Within HSE06 hybrid DFT, KNaTi₂O₅ (Cm) is found to have a calculated direct gap Eg^dir of 5.10 eV.